Simulation summary

## trigonal Ca3N2 (calcium nitride) (space group P-3m1, No. 164), (10-11)-oriented surface, 17.8 Å thick film
LDA results
surface energy γ: 0.84 J m⁻²

## cubic Mg-Y-Ni-Cu compound MgYNiCu (space group F-43m, No. 216), (110)-oriented surface, 4.6 Å thick film
HISS+SOC results
remark: doubtful: it includes the strain energy of another functional's geometry
surface energy γ: 0.98 J m⁻²